Computed values

Task: estimate the SevenNet-0 (machine-learned potential) result for TaLa2SbO8 [Cm].
Answer: cell volume per atom 14.0 Å³/atom